Simulation summary

Formula, Symmetry, System, Functional, Remark, Result
ordered Sn0.125Si0.875, No. 156, -1% biaxial strain in the (0001) plane, PBEsol, -, volume 21.2 Å³/atom
VHf7Si8 (vanadium hafnium silicide), No. 47, -, PBEsol, -, volume 16.5 Å³/atom
α-TeVO4, -, "+4.5% uniaxial strain along [100], other dimensions held", PBE, doubtful, mean electron effective mass 2.20 m_e
intermetallic Mg10TlGa, No. 5, -4.5% biaxial strain in the (001) plane, PBE, -, volume 21.8 Å³/atom